{"formula": "the reaction CH3CN* → CH3C* + N* on Ir(111)", "xc": "harmonic transition-state theory on r²SCAN+rVV10//rev-vdW-DF2", "remark": "the same calculation in rev-vdW-DF2 missed its lab check on barriers", "log10 k_f(200 °C) in s⁻¹": 4.1, "log10 k_f(300 °C) in s⁻¹": 5.7, "log10 k_f(400 °C) in s⁻¹": 6.9, "300 °C reverse rate constant per site at unit coverages, log10(k/s⁻¹)": -3.0, "log10 of the reactive sticking probability at 300 °C": 0.0}
{"formula": "the reaction CCCC* → CCC* + C* on Co/Si-terminated CoSi(100)", "xc": "harmonic transition-state theory on r²SCAN+rVV10//rev-vdW-DF2", "remark": "the same calculation in rev-vdW-DF2 missed its lab check on barriers; the surface itself rearranges; the slab's lower magnetic state isn't used", "log10 k_f(200 °C) in s⁻¹": 3.2, "log10 k_f(300 °C) in s⁻¹": 4.7, "log10 k_f(400 °C) in s⁻¹": 5.8, "300 °C reverse rate constant per site at unit coverages, log10(k/s⁻¹)": 7.2}
{"formula": "dissociation of adsorbed EtCp into cyclo[C(CHCH3)CHCHCHCH]* and H* on the Ni(111) surface", "xc": "harmonic transition-state theory on r²SCAN+rVV10//rev-vdW-DF2", "remark": "the same calculation in rev-vdW-DF2 missed its lab check on barriers", "log10 k_f(200 °C) in s⁻¹": 10.3, "log10 k_f(300 °C) in s⁻¹": 10.7, "log10 k_f(400 °C) in s⁻¹": 11.0, "300 °C reverse rate constant per site at unit coverages, log10(k/s⁻¹)": 7.7}
{"formula": "*SiF2I2 → *SiF2I + *I on t-MoSi2(112) (tetragonal phase, Si-terminated)", "xc": "harmonic transition-state theory on r²SCAN+rVV10//rev-vdW-DF2", "remark": "the same calculation in rev-vdW-DF2 missed its lab check on barriers", "log10 k_f(200 °C) in s⁻¹": 9.4, "log10 k_f(300 °C) in s⁻¹": 9.9, "log10 k_f(400 °C) in s⁻¹": 10.3, "300 °C reverse rate constant per site at unit coverages, log10(k/s⁻¹)": -4.1, "log10 of the reactive sticking probability at 300 °C": -2.6}
{"formula": "cyclo[CCCH(O)CHCH]_ad + O_ad → cyclo[CCCCH(O)CH]_ad + OH_ad on the (10-15) surface of Ru", "xc": "harmonic transition-state theory on r²SCAN+rVV10//rev-vdW-DF2", "remark": "the same calculation in rev-vdW-DF2 missed its lab check on barriers", "log10 of the forward rate constant in s⁻¹ at 200 °C, per site at unit coverages": -5.3, "log10 of the forward rate constant in s⁻¹ at 300 °C, per site at unit coverages": -2.0, "log10 of the forward rate constant in s⁻¹ at 400 °C, per site at unit coverages": 0.3, "300 °C reverse rate constant per site at unit coverages, log10(k/s⁻¹)": 1.1}
{"formula": "HCOOH* + F* → HCOO* + HF* on Mo(111)", "xc": "harmonic transition-state theory on r²SCAN+rVV10//rev-vdW-DF2", "remark": "the same calculation in rev-vdW-DF2 missed its lab check on barriers", "log10 of the forward rate constant in s⁻¹ at 200 °C, per site at unit coverages": 7.9, "log10 of the forward rate constant in s⁻¹ at 300 °C, per site at unit coverages": 8.6, "log10 of the forward rate constant in s⁻¹ at 400 °C, per site at unit coverages": 9.1, "300 °C reverse rate constant per site at unit coverages, log10(k/s⁻¹)": 11.3}
{"formula": "reaction Ti(HN(CH3)2)(N(CH3)2)(NH)* → Ti(N(CH3)2)(NH)* + HN(CH3)2* on N/Ti-terminated TiN(100)", "xc": "harmonic transition-state theory on optB88-vdW//rev-vdW-DF2", "remark": "the same calculation in rev-vdW-DF2 missed its lab check on barriers", "log10 k_f(200 °C) in s⁻¹": 5.6, "log10 k_f(300 °C) in s⁻¹": 6.8, "log10 k_f(400 °C) in s⁻¹": 7.6, "300 °C reverse rate constant per site at unit coverages, log10(k/s⁻¹)": 8.1}
{"formula": "surface reaction Al(Me-amd)I(ads) → AlI(ads) + Me-amd(ads) on Al3Sc(111) with mixed Al/Sc termination", "case": "Me-amd: N,N'-dimethylacetamidinate", "xc": "harmonic transition-state theory on r²SCAN+rVV10//rev-vdW-DF2", "remark": "the same calculation in rev-vdW-DF2 missed its lab check on barriers; DFT didn't follow the whole path", "log10 k_f(200 °C) in s⁻¹": 5.0, "log10 k_f(300 °C) in s⁻¹": 6.0, "log10 k_f(400 °C) in s⁻¹": 6.7, "300 °C reverse rate constant per site at unit coverages, log10(k/s⁻¹)": 8.9}
{"formula": "reaction Mo(N(CH3)2)2(NH2)* → Mo(N(CH3)2)2* + NH2* on Mo/N-terminated β-Mo2N(001)", "xc": "harmonic transition-state theory on r²SCAN+rVV10//rev-vdW-DF2", "remark": "the same calculation in rev-vdW-DF2 missed its lab check on barriers", "log10 k_f(200 °C) in s⁻¹": 5.1, "log10 k_f(300 °C) in s⁻¹": 6.3, "log10 k_f(400 °C) in s⁻¹": 7.1, "300 °C reverse rate constant per site at unit coverages, log10(k/s⁻¹)": 5.6}
{"formula": "the reaction Al(CH3CH(CH2)CH3)2(acac)* → Al(CH3CH(CH2)CH3)2* + acac* on Al/Rh-terminated RhAl(110)", "case": "acac: acetylacetonate", "xc": "harmonic transition-state theory on optB88-vdW//rev-vdW-DF2", "remark": "the same calculation in rev-vdW-DF2 missed its lab check on barriers; the barrier may be too low, as DFT didn't follow the whole path; DFT didn't follow the whole path", "log10 k_f(200 °C) in s⁻¹": 5.6, "log10 k_f(300 °C) in s⁻¹": 7.4, "log10 k_f(400 °C) in s⁻¹": 8.8, "300 °C reverse rate constant per site at unit coverages, log10(k/s⁻¹)": 9.3, "log10 of the reactive sticking probability at 300 °C": 0.0}
{"formula": "CH2CH_ad → C2H2_ad + H_ad on Al-terminated γ-TiAl (110)", "xc": "harmonic transition-state theory on rev-vdW-DF2", "remark": "this method missed its lab check on barriers", "log10 k_f(200 °C) in s⁻¹": 10.4, "log10 k_f(300 °C) in s⁻¹": 10.9, "log10 k_f(400 °C) in s⁻¹": 11.2, "300 °C reverse rate constant per site at unit coverages, log10(k/s⁻¹)": 4.7}
{"formula": "acetylacetonate release AlH(acac)* → AlH* + acac* on cobalt (0001)", "case": "acac: acetylacetonate", "xc": "harmonic transition-state theory on RPBE//rev-vdW-DF2", "log10 k_f(200 °C) in s⁻¹": -15.9, "log10 k_f(300 °C) in s⁻¹": -11.2, "log10 k_f(400 °C) in s⁻¹": -7.8, "300 °C reverse rate constant per site at unit coverages, log10(k/s⁻¹)": 9.6}
{"formula": "decomposition of surface-bound CH3CH2CHC to CH3CHCHC* and H* on Ru/Si-terminated CsCl-type RuSi (110)", "xc": "harmonic transition-state theory on r²SCAN+rVV10//rev-vdW-DF2", "remark": "the same calculation in rev-vdW-DF2 missed its lab check on barriers", "log10 k_f(200 °C) in s⁻¹": -0.2, "log10 k_f(300 °C) in s⁻¹": 2.0, "log10 k_f(400 °C) in s⁻¹": 3.6, "300 °C reverse rate constant per site at unit coverages, log10(k/s⁻¹)": 3.3}
{"formula": "cyclo[C(CH2CH3)(SiI)CHCHCHCH]* -> cyclo[C(CH2CH3)(Si)CHCHCHCH]* + I* on Si-terminated NiSi2(111)", "xc": "harmonic transition-state theory on r²SCAN+rVV10//rev-vdW-DF2", "remark": "the same calculation in rev-vdW-DF2 missed its lab check on barriers", "log10 k_f(200 °C) in s⁻¹": 10.3, "log10 k_f(300 °C) in s⁻¹": 10.6, "log10 k_f(400 °C) in s⁻¹": 10.9, "300 °C reverse rate constant per site at unit coverages, log10(k/s⁻¹)": 10.4}
{"formula": "CH3C(O)NCH* + O* → CH3C(O)NC* + OH* on Rh(111)", "xc": "harmonic transition-state theory on r²SCAN+rVV10//rev-vdW-DF2", "remark": "the same calculation in rev-vdW-DF2 missed its lab check on barriers; the slab's lower magnetic state isn't used", "log10 of the forward rate constant in s⁻¹ at 200 °C, per site at unit coverages": -1.8, "log10 of the forward rate constant in s⁻¹ at 300 °C, per site at unit coverages": 1.0, "log10 of the forward rate constant in s⁻¹ at 400 °C, per site at unit coverages": 2.9, "300 °C reverse rate constant per site at unit coverages, log10(k/s⁻¹)": -1.0}
{"formula": "SiHCl(ads) → SiH(ads) + Cl(ads) on Si-terminated NbSi2(10-12)", "xc": "harmonic transition-state theory on optB88-vdW//rev-vdW-DF2", "remark": "the same calculation in rev-vdW-DF2 missed its lab check on barriers; the saddle is mainly another motion than the bond's breaking", "log10 k_f(200 °C) in s⁻¹": 9.1, "log10 k_f(300 °C) in s⁻¹": 9.7, "log10 k_f(400 °C) in s⁻¹": 10.2, "300 °C reverse rate constant per site at unit coverages, log10(k/s⁻¹)": 5.5}
{"formula": "CHCHCHCCH(a) → CHCCH(a) + C2H2(a) at the Si-terminated TaSi2(10-12) surface", "xc": "harmonic transition-state theory on rev-vdW-DF2", "remark": "this method missed its lab check on barriers", "log10 k_f(200 °C) in s⁻¹": 3.1, "log10 k_f(300 °C) in s⁻¹": 4.8, "log10 k_f(400 °C) in s⁻¹": 5.9}
{"formula": "reaction CoCl* → Co* + Cl* on Si-terminated CoSi2(111) precovered with 2.7 Co per nm²", "case": "1.12 nm² surface supercell", "xc": "harmonic transition-state theory on optB88-vdW//rev-vdW-DF2", "remark": "the same calculation in rev-vdW-DF2 missed its lab check on clean surfaces' barriers; the program warned about an electronic state", "log10 k_f(200 °C) in s⁻¹": 11.6, "log10 k_f(300 °C) in s⁻¹": 11.7, "log10 k_f(400 °C) in s⁻¹": 11.9, "300 °C reverse rate constant per site at unit coverages, log10(k/s⁻¹)": 12.1}
{"formula": "elementary step Al(CH3CH(CH3)O)I2* → I* + Al(CH3CH(CH3)O)I* on the Al termination of Al3Ti(110)", "xc": "harmonic transition-state theory on optB88-vdW//rev-vdW-DF2", "remark": "the same calculation in rev-vdW-DF2 missed its lab check on barriers", "log10 k_f(200 °C) in s⁻¹": 11.0, "log10 k_f(300 °C) in s⁻¹": 11.3, "log10 k_f(400 °C) in s⁻¹": 11.4, "300 °C reverse rate constant per site at unit coverages, log10(k/s⁻¹)": 12.7, "log10 of the reactive sticking probability at 300 °C": 0.0}
{"formula": "reaction Ir(CH2CHCH2)2* → Ir(CH2CHCH2)* + CH2CHCH2* on Si-terminated IrSi(011) (axes b < a < c)", "xc": "harmonic transition-state theory on optB88-vdW//rev-vdW-DF2", "remark": "the same calculation in rev-vdW-DF2 missed its lab check on barriers; the barrier may be too low, as DFT didn't follow the whole path", "log10 k_f(200 °C) in s⁻¹": 10.8, "log10 k_f(300 °C) in s⁻¹": 11.4, "log10 k_f(400 °C) in s⁻¹": 11.8, "300 °C reverse rate constant per site at unit coverages, log10(k/s⁻¹)": 5.3}
{"formula": "surface reaction cyclo[CH2CH2CH2CH2CH](ads) → cyclo[CH2CH2CH2CHCH](ads) + H(ads) on ScSi(010) with Sc/Si termination (cell with c < a < b)", "xc": "harmonic transition-state theory on rev-vdW-DF2", "remark": "this method missed its lab check on barriers; the program warned about an electronic state", "log10 k_f(200 °C) in s⁻¹": 6.9, "log10 k_f(300 °C) in s⁻¹": 8.0, "log10 k_f(400 °C) in s⁻¹": 8.8, "300 °C reverse rate constant per site at unit coverages, log10(k/s⁻¹)": 9.6}
{"formula": "CHCHCHO* + O* → CCHCHO* + OH* on Cu(111)", "xc": "harmonic transition-state theory on rev-vdW-DF2", "remark": "this method missed its lab check on barriers", "log10 of the forward rate constant in s⁻¹ at 200 °C, per site at unit coverages": 4.6, "log10 of the forward rate constant in s⁻¹ at 300 °C, per site at unit coverages": 6.1, "log10 of the forward rate constant in s⁻¹ at 400 °C, per site at unit coverages": 7.2, "300 °C reverse rate constant per site at unit coverages, log10(k/s⁻¹)": 4.0}
{"formula": "HF dissociation step (HF* → F* + H*) on PtSi(011) with Si termination in the b < a < c setting", "xc": "harmonic transition-state theory on optB88-vdW//rev-vdW-DF2", "remark": "the same calculation in rev-vdW-DF2 missed its lab check on barriers", "log10 k_f(200 °C) in s⁻¹": 8.6, "log10 k_f(300 °C) in s⁻¹": 9.0, "log10 k_f(400 °C) in s⁻¹": 9.3, "300 °C reverse rate constant per site at unit coverages, log10(k/s⁻¹)": -9.2, "log10 of the reactive sticking probability at 300 °C": -2.7}
{"formula": "TiCl2(ads) → TiCl(ads) + Cl(ads) on C54-TiSi2(131) (Si/Ti termination, a < b < c)", "xc": "harmonic transition-state theory on optB88-vdW//rev-vdW-DF2", "remark": "the same calculation in rev-vdW-DF2 missed its lab check on barriers; the saddle has no imaginary mode on a rigid slab", "log10 k_f(200 °C) in s⁻¹": 0.4, "log10 k_f(300 °C) in s⁻¹": 2.6, "log10 k_f(400 °C) in s⁻¹": 4.1, "300 °C reverse rate constant per site at unit coverages, log10(k/s⁻¹)": 9.3}
{"formula": "reaction Hf(N(CH3)2)2(NH3)* → Hf(N(CH3)2)(NH3)* + N(CH3)2* on Hf/N-terminated HfN(100)", "xc": "harmonic transition-state theory on RPBE//rev-vdW-DF2", "remark": "the program warned about an electronic state", "log10 k_f(200 °C) in s⁻¹": -0.4, "log10 k_f(300 °C) in s⁻¹": 2.0, "log10 k_f(400 °C) in s⁻¹": 3.7}
{"formula": "SiF3I* dissociation to SiF2I* + F* on Ni-terminated δ-Ni2Si(100) (cell axes ordered b < a < c)", "xc": "harmonic transition-state theory on rev-vdW-DF2", "remark": "this method missed its lab check on barriers; DFT didn't follow the whole path", "log10 k_f(200 °C) in s⁻¹": 4.3, "log10 k_f(300 °C) in s⁻¹": 5.7, "log10 k_f(400 °C) in s⁻¹": 6.7, "log10 of the reactive sticking probability at 300 °C": -4.1}
{"formula": "NiCl(ads) → Ni(ads) + Cl(ads) on mixed Al/Ni-terminated NiAl(110)", "xc": "harmonic transition-state theory on RPBE//rev-vdW-DF2", "log10 k_f(200 °C) in s⁻¹": 7.4, "log10 k_f(300 °C) in s⁻¹": 8.3, "log10 k_f(400 °C) in s⁻¹": 9.0, "300 °C reverse rate constant per site at unit coverages, log10(k/s⁻¹)": 12.7}
{"formula": "reaction Al(hfac)(CH3)2* → Al(CH3)2* + hfac* on Al-terminated θ-CuAl2(001)", "case": "hfac: hexafluoroacetylacetonate", "xc": "harmonic transition-state theory on r²SCAN+rVV10//rev-vdW-DF2", "remark": "the same calculation in rev-vdW-DF2 missed its lab check on barriers", "log10 k_f(200 °C) in s⁻¹": 6.3, "log10 k_f(300 °C) in s⁻¹": 7.5, "log10 k_f(400 °C) in s⁻¹": 8.3, "log10 of the reactive sticking probability at 300 °C": 0.0}
{"formula": "AlH(acac)* → AlH* + acac* on IrAl(110) (Al/Ir termination)", "case": "acac: acetylacetonate", "xc": "harmonic transition-state theory on RPBE//rev-vdW-DF2", "remark": "a bond is so stretched that an adsorbate may be little more than its pieces; the saddle has no imaginary mode on a rigid slab; the surface itself rearranges; the barrier may be far too high, as the path may not begin at the reactant's lowest pose", "log10 k_f(200 °C) in s⁻¹": -21.7, "log10 k_f(300 °C) in s⁻¹": -16.2, "log10 k_f(400 °C) in s⁻¹": -12.3}
{"formula": "reaction Ni(EtCp)2* + H* → Ni(EtCp)* + EtCpH* on Ni/Si-terminated NiSi(111)", "case": "EtCpH: 1-ethylcyclopentadiene", "xc": "harmonic transition-state theory on r²SCAN+rVV10//rev-vdW-DF2", "remark": "the same calculation in rev-vdW-DF2 missed its lab check on barriers; the path may rise further; only an estimate, as no saddle converged", "log10 of the forward rate constant in s⁻¹ at 200 °C, per site at unit coverages": -6.7, "log10 of the forward rate constant in s⁻¹ at 300 °C, per site at unit coverages": -3.2, "log10 of the forward rate constant in s⁻¹ at 400 °C, per site at unit coverages": -0.7, "300 °C reverse rate constant per site at unit coverages, log10(k/s⁻¹)": -23.6}
{"formula": "adsorbed H2O + adsorbed Cl → adsorbed HCl + adsorbed OH on Si-terminated tetragonal WSi2(112)", "xc": "harmonic transition-state theory on r²SCAN+rVV10//rev-vdW-DF2", "remark": "the same calculation in rev-vdW-DF2 missed its lab check on barriers; a lower minimum lies just before the saddle", "log10 of the forward rate constant in s⁻¹ at 200 °C, per site at unit coverages": 9.5, "log10 of the forward rate constant in s⁻¹ at 300 °C, per site at unit coverages": 9.8, "log10 of the forward rate constant in s⁻¹ at 400 °C, per site at unit coverages": 10.1}
{"formula": "the reaction TiI4* + SiH3* → TiI3* + SiH3I* on Si-terminated TiSi(210) (axes b < c < a)", "xc": "harmonic transition-state theory on RPBE//rev-vdW-DF2", "remark": "close to its periodic image, so may depend on the cell's size", "log10 of the forward rate constant in s⁻¹ at 200 °C, per site at unit coverages": 6.7, "log10 of the forward rate constant in s⁻¹ at 300 °C, per site at unit coverages": 7.8, "log10 of the forward rate constant in s⁻¹ at 400 °C, per site at unit coverages": 8.5, "300 °C reverse rate constant per site at unit coverages, log10(k/s⁻¹)": 5.1}